First-principles data

r²SCAN with HSE06 band edges run on L-Mg₂NF, C at the N position (remark: further charges may be stable) finished: emission bandwidth at room temperature for electron capture by a center of charge 0 = 0.61 eV
r²SCAN with HSE06 band edges run on hexagonal Ba₄Ta₂O₉ (space group P6₃/m), W at the Ta position (remark: further charges may be stable) finished: luminescence band width at room temperature for capture of a hole by the defect with charge 0 = 0.68 eV
r²SCAN with HSE06 band edges run on triclinic HfTiO₄ (space group P1̄), vanadium at the Hf position (remark: further charges may be stable) finished: luminescence band width at room temperature for capture of a hole by the defect with charge 0 = 0.64 eV
r²SCAN with HSE06 band edges run on columbite MgNb₂O₆, W at the Nb position (remark: further charges may be stable) finished: luminescence band width at room temperature for capture of a hole by the defect with charge 0 = 0.69 eV
r²SCAN with HSE06 band edges run on scheelite-type YTaO₄, W at the Ta position finished: luminescence band width at room temperature for capture of a hole by the defect with charge 0 = 0.72 eV
r²SCAN with HSE06 band edges run on monoclinic Zr₃O₃N₂ (space group Cm), Nb at the Zr position, site 2a: 0.67 0 0.19 finished: luminescence band width at room temperature for capture of a hole by the defect with charge 0 = 0.57 eV
r²SCAN with HSE06 band edges run on monoclinic Li₃NbO₄ (space group P2/c), Nb-on-Li antisite defect, site multiplicity 2, Wyckoff letter e, coordinates 0 0.09 0.25 (remark: further charges may be stable) finished: luminescence band width at room temperature for capture of a hole by the defect with charge +2 = 0.69 eV
r²SCAN+rVV10 with HSE06 band edges run on kermesite (Sb₂OS₂), vanadium at the Sb position, on the 2i (0.04, 0.67, 0.13) site (remark: further charges may be stable) finished: luminescence band width at room temperature for capture of a hole by the defect with charge 0 = 0.49 eV
r²SCAN with HSE06 band edges run on monoclinic TaVO₅ (space group P2₁/c), vanadium-on-Ta antisite defect, site multiplicity 4, Wyckoff letter e, coordinates 0.06 0.25 0.36 finished: luminescence band width at room temperature for capture of a hole by the defect with charge -1 = 0.65 eV
r²SCAN with HSE06 band edges run on Hf3O3N2 (space group Cm), Nb on Hf's site, site 2a at 0.05 0 0.68 finished: luminescence band width at room temperature for capture of a hole by the defect with charge 0 = 0.60 eV
r²SCAN with HSE06 band edges run on monoclinic Ca₂Zr₃O₈ (space group C2/m), Nb at the Zr position, 4h position, fractional coordinates 0, 0.26, 0.5 finished: luminescence band width at room temperature for capture of a hole by the defect with charge 0 = 0.73 eV
r²SCAN with HSE06 band edges run on tetragonal MgBeSe₂ (space group I4̄2d), Mg interstitial (remark: further charges may be stable) finished: luminescence band width at room temperature for capture of a hole by the defect with charge 0 = 0.51 eV